Computed values

formula & space group & system & functional & result \\
\hline
CaLiTl$_2$ & F$\bar{4}$3m, No. 216 & - & PET-MAD-S 1.6 (machine-learned potential) & heat of formation -0.27 eV per atom \\
L12 MgAg3 & Pm-3m & - & optB88-vdW & incompressibility 84 GPa \\
Bi$_4$Sb$_2$Te$_9$ & - & two-dimensional crystal, +1% biaxial strain in its plane & HSE & ionization potential 5.50 eV \\
1T-NbSe2 & P-3m1 & -3% biaxial strain in the (0001) plane & r²SCAN+rVV10 & softest optical mode frequency at q = 0 (negative if unstable) 153.6 cm-1 \\
CsCu2Cl3 & Cmcm & +1.5% biaxial strain in the (001) plane & GGA-PBEsol & harmonic average of the effective mass of holes over crystal directions 3.183 m_e; E(ε) − E(0) 0.266 meV atom⁻¹; average in-plane stress (tensile positive) 0.241 GPa \\
C$_4$NbTa$_3$ & Cmmm, No. 65 & +3% biaxial strain in the (001) plane, other dimensions held & MACE-MPA-0 (machine-learned potential) & E(ε) − E(0) 49.93 meV atom⁻¹; average in-plane stress (tensile positive) 21.87 GPa \\
CoLi$_4$O$_6$Te & C2, No. 5 & - & r²SCAN & maximum atom-resolved spin moment 2.660 μ_B \\
WHfS4 & R3m & - & vdW-DF & density of states within about 0.2 eV of the Fermi energy 0.138 states/eV per atom \\